compound & space group & case & functional & result \\
\hline
LiNi2Si & Fm-3m & r2SCAN structure & GGA-PBEsol & ρλ at constant λ 6.28 ×10⁻¹⁶ Ω m² \\
Au3Zn & Cmce & r2SCAN structure, axes c < b < a & r²SCAN & resistivity–mean free path product for transport along a, constant-λ approximation 20.9 ×10⁻¹⁶ Ω m²; b-axis ρ₀λ figure of merit in the constant-mean-free-path approximation 17.1 ×10⁻¹⁶ Ω m²; ρ₀λ product along c (constant mean free path approximation) 17.8 ×10⁻¹⁶ Ω m²; resistivity scaling figure of merit ρλ (constant-λ approximation, from orientation-averaged σ) 18.5 ×10⁻¹⁶ Ω m² \\